Computed values

[r2SCAN meta-GGA] LaNi2In (space group Pmma): shear modulus = 28.2 GPa, Young's modulus = 75.8 GPa, Poisson ratio = 0.35, density = 7.97 g/cm³, hydrostatic bulk modulus = 80.8 GPa, universal anisotropy index = 5.4
[r2SCAN meta-GGA] Ag8SiS6 (space group Pna2_1): shear modulus = 12.3 GPa, Young's modulus = 34.2 GPa, Poisson ratio = 0.39, density = 6.05 g/cm³, hydrostatic bulk modulus = 49.9 GPa, universal anisotropy index = 0.39 [lab value: density = 5.99 g/cm³ (298 K, directly measured, below X-ray density)]
[r2SCAN meta-GGA] Pd3Cu (space group I4/mmm): shear modulus = 51.0 GPa, Young's modulus = 140 GPa, Poisson ratio = 0.37, density = 11.2 g/cm³, hydrostatic bulk modulus = 178 GPa, universal anisotropy index = 1.9
[r²SCAN+rVV10] Ba4SnS5 (space group I4): shear modulus = 20.4 GPa, Young's modulus = 52.9 GPa, Poisson ratio = 0.30, density = 4.39 g/cm³, hydrostatic bulk modulus = 43.6 GPa, universal anisotropy index = 2.0
[r2SCAN meta-GGA] WPd3Cu2 (space group P4/mmm): shear modulus = 78.3 GPa, Young's modulus = 208 GPa, Poisson ratio = 0.33, density = 12.6 g/cm³, hydrostatic bulk modulus = 200 GPa, universal anisotropy index = 1.3
[r2SCAN meta-GGA] V3W3Mo (space group P-1): shear modulus = 89.3 GPa, Young's modulus = 240 GPa, Poisson ratio = 0.34, density = 12.9 g/cm³, hydrostatic bulk modulus = 257 GPa, universal anisotropy index = 0.42
[r²SCAN+rVV10] Au2GeS3 (space group Cmc21): shear modulus = 12.5 GPa, Young's modulus = 32.2 GPa, Poisson ratio = 0.29, density = 6.76 g/cm³, hydrostatic bulk modulus = 20.6 GPa, universal anisotropy index = 3.3
[r2SCAN meta-GGA] Zr2TiGa2 (space group P4/mbm): shear modulus = 78.7 GPa, Young's modulus = 193 GPa, Poisson ratio = 0.23, density = 6.46 g/cm³, hydrostatic bulk modulus = 119 GPa, universal anisotropy index = 0.50